First-principles data

crystal; space group; case; method; remark; result
polar dissociation of an isolated WOI molecule to WI⁺ and O⁻ by electron impact; -; -; B2GP-PLYP-D3(BJ)//ωB97X-D3(BJ); not checked against measurements; 0 K thermochemical threshold energy 13.82 eV
low-density amorphous InGaZnO4 (5.53 g/cm³); -; O atom (bonded to 4 In at 2.15 to 2.28 Å), defect-free, melt-quenched sample 8; LAK on r²SCAN geometries; "such values missed their lab check; a learned potential made the glass"; ¹⁷O quadrupole coupling constant (C_Q) 3.07 MHz
borosilicate glass (Si30B8O72 model, Si:B = 15:4); -; reaction Si-O + HF → Si-F + H-O of one molecule with one Si-O bond, breaking one 1.62 Å bond, chosen for its low saddle-point energy, between an attacked Si with 4 O ligands and a leaving O linking 2 Si at an angle of 130°; PBE0-D3(BJ) on r²SCAN+rVV10 geometries; "barely checked against measurements; the glass is a bond-switching model; probably about 0.2 eV too low, to judge by coupled cluster on molecules; the attacked bond doesn't fully break"; "ETS (vs. free gas + empty glass) 0.80 eV; ΔE‡ relative to the molecule's lowest minimum beside the bond 1.11 eV"
gas-phase ion-pair formation e⁻ + GeH2Me → GeH2⁺ (as loosely held pieces) + CH3⁻ + e⁻; -; -; CCSD(T)//ωB97X-D3(BJ); not checked against measurements; 0 K thermochemical threshold energy 10.97 eV
Σ5 (310)[001] symmetric tilt grain boundary of Cu3Au-type Al3Sc with substitutional Sc on Al sites; -; solute coverage of 0.95 nm⁻²; PBEsol; not checked against measurements; segregation energy at the most favourable site relative to the corresponding bulk Al3Sc site, negative if bound -1.27 eV
In-Ga-O in the amorphous phase (In:Ga at. ratio 1:2); -; "O atom (bonded to 2 In and 2 Ga; 3.71 Å from the defect) at an O vacancy holding one H (charge -1; as H on metal; the missing O was bonded to 4 In; nearest metals In at 2.0 Å, In at 2.1 Å, In at 2.2 Å, In at 2.8 Å and Ga at 3.3 Å)"; LAK on r²SCAN geometries; "such values missed their lab check; a learned potential made the glass; metals trap two of the electrons, and in HSE06 such forms are almost never as stable as charge +1"; ¹⁷O quadrupole coupling constant (C_Q) 2.93 MHz
interstitial sulfur in the asymmetric Σ75 52.2° grain boundary (3 -4 0)/(2 -11 10) of body-centred cubic molybdenum; -; MLFF-screened site, rank 2 out of 93 counting from the most stable, areal solute concentration 0.67 atoms/nm²; PBEsol + Landauer transport; the same calculation in r2SCAN missed its lab check on pure metals' clean boundaries; "solute contribution to the specific grain boundary resistance 0.022 fΩ m²; areal resistance 0.928 fΩ m²; mean probability of electron backscattering into the (3 -4 0) grain for incidence from that grain 53.4 %; mean probability of electron backscattering into the (2 -11 10) grain for incidence from that grain 52.7 %; Landauer–Büttiker conductance per unit area 0.5711 ×10¹⁵ S/m²"
gas-phase EI fragmentation pathway TaO(OH) + e⁻ → [TaO]⁺ + OH + 2e⁻; -; -; r²SCAN-D4//ωB97X-D3(BJ); not checked against measurements; 0 K thermochemical threshold energy 12.92 eV
a-In–Ga–Zn–O with cation ratio In:Ga:Zn = 1:2:1; -; "Zn atom (bonded to 5 O; 3.47 Å from the defect) at an O vacancy (charge +2; the missing O was bonded to 2 Ga and 1 Zn; nearest metals Zn at 2.2 Å, Ga at 2.3 Å, Ga at 2.6 Å, Zn at 3.3 Å and Zn at 3.5 Å)"; r2SCAN; "such values missed their lab check; a learned potential made the glass"; "C_Q(⁶⁷Zn) 15.7 MHz; EFG asymmetry parameter η 0.26"
PtAl; P2_13; Cl interstitial (Cl_i); PBEsol + defect scattering theory; "not checked against measurements; only the initial slope, as a whole at.% may add far less; a host atom left its site as it relaxed"; Δρ0/c in the dilute limit 156 μΩ cm per at.%
Cl loss from SiClCH3* to give SiCH3* and Cl* on Si-terminated C49-TiSi2(021) (a axis shortest, b axis longest); -; -; r²SCAN+rVV10//rev-vdW-DF2; not checked against measurements; reaction energy with each species adsorbed separately -0.67 eV
monoclinic HfO2; P2_1/c; substitutional Mo on the Hf site (Mo_Hf), charge -2, spin 1, about C1 symmetry, nucleus: Mo with 6 O at 2.06 to 2.36 Å, part of the defect and with the most spin; PBEsol on HSE06 geometries; "transition-metal guests' couplings missed their lab check; this charge is never the stable one; the orbital term is left out, and may be large"; "isotropic ⁹⁵Mo hyperfine coupling a 72.8 MHz; axial ⁹⁵Mo hyperfine coupling b (A∥ = a + 2b) -12.5 MHz"
AlN(0001) with 3/4 ML NH2 and 1/4 ML NH3 on the top-layer Al atoms; -; reaction N-H* + MoO2Br2 → N-MoO2Br* + HBr, 1.00 nm² slab cell, gas phase at 10 Pa; transition-state theory on HSE06-D3(BJ)//r²SCAN+rVV10; "r2SCAN+rVV10 missed its lab check on sticking probabilities; includes a surface proton's move; the adsorbed by-product has given its proton to another atom; the polar slab has an unscreened field"; "log10(r_net / s⁻¹) per site at 150 °C, competing reactions neglected 2.7; log10(r_net / s⁻¹) per site at 250 °C, competing reactions neglected 2.3; log10(r_net / s⁻¹) per site at 350 °C, competing reactions neglected 1.9; log10(r_net / s⁻¹) per site at 450 °C, competing reactions neglected 1.6"
NO2 on hydroxylated α-Al2O3(0001) with 15.3 bridging OH per nm²; -; undissociated, 0.73 molecules/nm²; HSE06-D3//r²SCAN+rVV10; not checked against measurements; E_ads (negative for stable adsorption) -0.30 eV
the gas-phase dissociative electron attachment e⁻ + AlMe2(OPh) → AlMe2 + OPh⁻; -; -; r²SCAN-D4//ωB97X-D3(BJ); not checked against measurements; 0 K thermochemical threshold energy 1.97 eV
β-Ga2O3 (space group C2/m) doped with 9.5×10²⁰ cm⁻³ Si substituting for 2.5% of the Ga; -; charge-neutral periodic doping, site bonded to 4 oxygen atoms, cell fixed to the undoped r2SCAN lattice, no spin-orbit interaction; r2SCAN; not checked against measurements; "host-core-aligned shift of the valence band maximum (VBM) with doping -0.026 eV; spectral weight PKm(k) of the valence band edge state 95 %; atom-projected weight of Si at the valence band edge EV 0.0 %; ΔE_CBM (doped minus undoped, host cores aligned) -0.037 eV; remaining spectral weight at the bottom of the conduction band 99 %; Si character at the bottom of the conduction band 0.6 %"
alpha-quartz SiO2; P3221; Pt on Si's site, net spin 2 μB at charge 0 and 1 μB at charge -1; HISS; such values missed their lab check; "emission FWHM at 0 K for electron capture in charge state 0 0.54 eV; free-to-bound emission linewidth at 0 K (hole capture in charge state -1) 0.54 eV"
GaN; P6_3mc; Ge on Ga's site at the I2 stacking fault on (0001), defect charge of +1; PBEsol on r²SCAN geometries; not checked against measurements; "dopant segregation energy at the site closest to the fault plane, taken from the side of the polar fault with the lower dopant energy, negative values meaning segregation is favored 0.098 eV; minimum segregation energy over sites near the planar fault, for the side of the polar fault on which the defect has the lower energy, negative if bound to the fault 0.006 eV"
the reaction Ni(Me-amd)* → Ni(CH3NC(CH3)NCH2)* + H* on Ni(111); -; Me-amd: N,N'-dimethylacetamidinate; optB88-vdW//rev-vdW-DF2; the same calculation in rev-vdW-DF2 missed its lab check; energy barrier for the surface reaction from the adsorbed initial state 0.78 eV
the gas-phase dissociation CoEt(CO)3 → Co(CO)3 + C2H5; -; -; ωB97M-V//ωB97X-D3(BJ); "not checked against measurements; the double hybrid and the other functionals disagree"; bond cleavage energy at 0 K 1.67 eV
amorphous Ga2O3; -; "O atom (bonded to 3 Ga; 2.70 Å from the defect) at interstitial H (charge -1; as H on metal; nearest metals Ga at 1.5 Å, Ga at 2.7 Å, Ga at 2.9 Å, Ga at 3.1 Å and Ga at 3.4 Å)"; LAK on r²SCAN geometries; "such values missed their lab check; a learned potential made the glass; usually not the lowest form at this charge"; ¹⁷O quadrupole coupling constant (C_Q) 3.62 MHz
aqueous cleavage of the Ti-N bond of Ti(OOH)(OH)2-NHTi(OH)3 (a cluster model of titanium nitride in peroxide) by H2O2 (keeping its O-O bond); -; explicit solvation by 3 extra H2O, etchant conc. 1 M, alternate mechanism to the lowest found, via initial addition of the new ligand to the metal; LC-ωPBE-D3(BJ)/SMD//B3LYP-D4; "this method missed its lab check; the metal has fewer neighbors than in many solids, so may react far more easily than its film; the metal may hold too few waters; ωB97M-V's barriers on metals are below measured ones; forms with a further bridge, which can be much lower, were left out"; Gibbs free energy barrier at 25 °C (largest rise from the reactants or any preceding minimum) 57.6 kJ/mol
HfSiO4; I41/amd; Cl migration by the vacancy mechanism, path: the lowest for long-range travel, on O's site, paired with a vacancy of O, charge +3; PBEsol; not checked against measurements; barrier height for migration 3.07 eV
diamond cubic Si; Fd-3m; Au on Si's site next to C on Si's site, charge 0, spin 1/2, about Cs symmetry, nucleus: Si with 4 Si at 2.35 to 2.37 Å, 3.88 Å from the atom with the most spin, mean of 2 alike; PBEsol on HSE06 geometries; -; spin-up minus spin-down electron count in the atom's Voronoi cell 0.034 electrons